First-principles data

r2SCAN gives Cd3S2Te [P63mc] a unit-cell edge length a of 4.320 Å, a lattice parameter c of 21.16 Å, a crystal density of 5.136 g/cc and an average nearest-neighbor distance of 2.593 Å.

HSE06 gives Cd2Zn3Te2O3 [P1] (on the lattice of Mg2Zn3Te2O3) an average nearest-neighbor distance of 2.119 Å and a mean first-shell distance at the Cd site of 2.192 Å.

HSE06 predicts that Au5Pt [No. 189] (ε_[1-100] = -3%, uniaxial) has a calculated Eg of 0.00 eV.

LDA predicts that NiCo2Nb3Si3 [No. 156] (remark: doubtful: it includes the strain energy of another functional's geometry) has a ΔEf of -0.33 eV/atom.

r2SCAN gives Sc3AuGa3Ge2 [P-62m] (on the lattice of Sc3NiGa3Ge2) a mean density of states in a window of roughly ±0.2 eV centred on EF of 0.512 states/eV per atom.

PBEsol gives Hf3TaC2N2 [R-3m] a cell volume per atom of 11.4 Å³ per atom.

evGW0@PBEsol gives ordered NaAl0.25Ga0.75O2 [No. 1] a calculated minimum vertical band gap of 5.913 eV.

HSE06 predicts that Ni2TiW5 [No. 115] has a calculated Eg of 0.00 eV.

HSEsol gives ordered Cd0.5Zn0.5PbO2 [No. 44] (external pressure of 2.5 GPa) a calculated minimum vertical band gap of 2.322 eV.

r2SCAN predicts that In2Au2Ni [No. 164] has a ΔEf of -0.08 eV/atom.

HSE12s predicts that BiSn2Ag4Sb [No. 22] has a calculated Eg of 0.00 eV.

PET-OMat-S (machine-learned potential) predicts that MnAl4CuSe8 [No. 160] has a lowest optical phonon frequency at Γ (imaginary shown as negative) of 74.95 1/cm.

BEEF-vdW gives Bi2NiO6 [No. 136] (NSP calculation) a mean density of states in a window of roughly ±0.4 eV centred on EF of 0.441 states/eV per atom.

r2SCAN predicts that SnAg3 [No. 194] (remark: doubtful: two programs disagree under PBEsol) has a n(193 nm) of 0.985.

r2SCAN gives NpIr2Si2 [P4/nmm] (+2.25% uniaxial strain along [001]) (remark: not the ground state) a cell volume per atom of 16.9 Å³ per atom.

r2SCAN predicts that AlIn4N4Sb [No. 160] (ε_biax = +2% in the (0001) plane, all other strains zero) has a mean density of states in a window of roughly ±0.2 eV centred on EF of 0.144 states/eV per atom, an energy relative to the unstrained structure of 9.524 meV per atom and a mean in-plane stress (negative in compression) of 4.330 GPa.